DFT results

HSEsol gives SrCoSi (P4/nmm) a computed band-gap energy of 0.00 eV.
DFT-r2SCAN predicts that the (101) surface of Hf5SnSb2 (I4/mcm) (5.0 Å film) has a computed band-gap energy of 0.00 eV.
DFT-PBEsol predicts that N4Nb3V(11-20) (P3m1, No. 156) (film 7.8 angstroms in thickness) has a computed band-gap energy of 0.00 eV.
DFT-r2SCAN predicts that In2ScZn(001) (Cmcm, No. 63) (film 12.4 angstroms in thickness) has a computed band-gap energy of 0.00 eV.
DFT-HSE06 predicts that FeNb2Pd (P4/mmm, No. 123) has a computed band-gap energy of 0.00 eV.
HISS gives CoGeLaN(100) (P4/nmm, No. 129) (film 7.6 angstroms in thickness) a computed band-gap energy of 0.00 eV.
DFT-HSE06 predicts that SbAlTe3 (P21/m) has a computed band-gap energy of 0.28 eV.
DFT (LDA) gives BaMg2N2O8 (P-3, No. 147) a computed band-gap energy of 4.24 eV.
DFT-PBEsol gives Ni2P3Ti4 (Amm2, No. 38) a computed band-gap energy of 0.00 eV.
DFT-HSE06 gives Ag4In5(100) (C2/m, No. 12) (film 5.0 angstroms in thickness) a computed band-gap energy of 0.00 eV.
HISS gives C2N2Nb3Ti(100) (I4/mmm, No. 139) (film 10.9 angstroms in thickness) a computed band-gap energy of 0.00 eV.
HSE06+D3(BJ) predicts that PtS8Se2Sn4 (Cm, No. 8) has a computed band-gap energy of 1.93 eV.
DFT-HSE06 predicts that Ca3PtAl3Sn2 (P-62m) has a computed band-gap energy of 0.00 eV.
DFT-HSE06 predicts that the (100) surface of Ti5IrGa2 (I4/mmm) (11.3 Å film) has a computed band-gap energy of 0.00 eV.
DFT-r2SCAN gives the (001) surface of HfFeGe (P4/nmm) (6.2 Å film) a computed band-gap energy of 0.44 eV.
HSEsol predicts that a thin film exposing the (110) face of Cu2Mg3Rh (thickness ≈ 9 Å) has a computed band-gap energy of 0.00 eV.